Calculated properties

We ran r2SCAN meta-GGA on monoclinic CoInO₄ in P2₁/c and found that its ⟨d_NN⟩ (Co site, 6-fold coordination) is 1.852 angstrom.